## tetragonal ScPtAg [#129]
TM results
DOS near E$_{F}$ (about ±0.2 eV): 0.536 states/eV per atom

## tetragonal Co$_{4}$Pt$_{4}$Ni [#139], (100) face, thickness t = 7.9 Å
vdW-DF-C09 results
DOS near E$_{F}$ (about ±0.2 eV): 1.197 states/eV per atom
near-E$_{F}$ spin polarization: -52.02 %
highest spin moment of any atom: 1.992 μB

## tetragonal Mg$_{4}$Cu$_{5}$Zn [#123], (110) face, thickness t = 4.4 Å
HSEsol results
remark: doubtful
DOS near E$_{F}$ (about ±0.2 eV): 0.370 states/eV per atom

## trigonal SrAu$_{2}$AgAl$_{2}$ [#164], (11$\bar{2}$0) face, thickness t = 8.8 Å
TM results
DOS near E$_{F}$ (about ±0.2 eV): 0.502 states/eV per atom

## CaNiAl, thin film exposing the (010) face, thickness: approx. 8 Å, indexing: ordered cell
DFT-PBEsol results
DOS near E$_{F}$ (about ±0.2 eV): 0.451 states/eV per atom

## Ag5Al [P-3m1], (11-20) surface, 8.7 Å film
DFT-PBEsol results
remark: doubtful
DOS near E$_{F}$ (about ±0.2 eV): 0.372 states/eV per atom

## Hf5Ru6Sn [Immm], (001) surface, 6.8 Å film
r2SCAN+SOC results
DOS near E$_{F}$ (about ±0.2 eV): 0.688 states/eV per atom

## FeIr2Ni8 [C2/m], (110) surface, 3.4 Å film
DFT-PBEsol results
DOS near E$_{F}$ (about ±0.2 eV): 1.769 states/eV per atom
near-E$_{F}$ spin polarization: -34.80 %
highest spin moment of any atom: 2.961 μB

## cubic MoPd$_{12}$ [#204], (001) face, thickness t = 7.3 Å
DFT-r2SCAN results
DOS near E$_{F}$ (about ±0.2 eV): 0.981 states/eV per atom

## MgYNi2Si2 [P-3m1], (10-10) surface, 10.5 Å film
vdW-DF-cx results
DOS near E$_{F}$ (about ±0.2 eV): 0.666 states/eV per atom

## tetragonal Ba$_{2}$Zn [#140], (101) face, thickness t = 11.0 Å
DFT-PBEsol results
DOS near E$_{F}$ (about ±0.2 eV): 1.415 states/eV per atom

## tetragonal Sc$_{2}$RuPd [#123], (110) face, thickness t = 4.6 Å
v2-sregTM results
DOS near E$_{F}$ (about ±0.2 eV): 0.532 states/eV per atom

## orthorhombic NbRhNi [#38], (010) face, thickness t = 7.2 Å
DFT-HSE06 results
DOS near E$_{F}$ (about ±0.2 eV): 0.651 states/eV per atom

## tetragonal BaPtGa$_{3}$ [#107], (100) face, thickness t = 6.7 Å
r2SCAN+D3(BJ)+SOC results
DOS near E$_{F}$ (about ±0.2 eV): 0.604 states/eV per atom

## tetragonal Sr$_{2}$AgGa [#123], (110) face, thickness t = 8.1 Å
v2-sregTM results
remark: doubtful
DOS near E$_{F}$ (about ±0.2 eV): 0.964 states/eV per atom

## monoclinic FeCo$_{4}$Ni$_{8}$ [#12], (001) face, thickness t = 10.1 Å
HISS results
remark: doubtful: the cells may be in different spin or electronic states, so their differences needn't come from the stated change
DOS near E$_{F}$ (about ±0.2 eV): 0.238 states/eV per atom
near-E$_{F}$ spin polarization: -17.69 %
highest spin moment of any atom: 3.385 μB

## cubic NiCuTe [#216], (110) face, thickness t = 8.2 Å
DFT-PBEsol results
DOS near E$_{F}$ (about ±0.2 eV): 0.524 states/eV per atom

## tetragonal Pt$_{5}$Pd$_{3}$ [#123]
DFT-PBEsol results
DOS near E$_{F}$ (about ±0.2 eV): 1.847 states/eV per atom
G$_{VRH}$: 68.57 GPa
Young's modulus (Voigt–Reuss–Hill average): 189.0 GPa
elastic tensor component C$_{11}$: 371.4 GPa
elastic tensor component C$_{12}$: 184.4 GPa
elastic tensor component C$_{13}$: 222.9 GPa

## ScNiSn [Pnma], (100) surface, 6.6 Å film
DFT-r2SCAN results
DOS near E$_{F}$ (about ±0.2 eV): 0.548 states/eV per atom

## Zr4TiZn [P4/mmm], (110) surface, 6.5 Å film
DFT-r2SCAN results
DOS near E$_{F}$ (about ±0.2 eV): 1.293 states/eV per atom

## tetragonal NbCuAl [#107], (100) face, thickness t = 8.6 Å
DFT-HSE06 results
DOS near E$_{F}$ (about ±0.2 eV): 0.194 states/eV per atom

## Ag5Al2 [R-3m], (10-11) surface, 7.5 Å film
DFT-PBEsol results
DOS near E$_{F}$ (about ±0.2 eV): 0.384 states/eV per atom

## Ba2ScO4 [I4/mmm], (001) surface, 13.2 Å film
DFT-r2SCAN results
DOS near E$_{F}$ (about ±0.2 eV): 1.220 states/eV per atom

## Hf$_{3}$Ti$_{2}$In, thin film exposing the (010) face, ~13 Å thick ({110} of the parent tetragonal lattice), outermost Ti replaced by Zr
DFT-r2SCAN results
DOS near E$_{F}$ (about ±0.2 eV): 0.891 states/eV per atom
near-E$_{F}$ spin polarization: 6.41 %
highest spin moment of any atom: 0.250 μB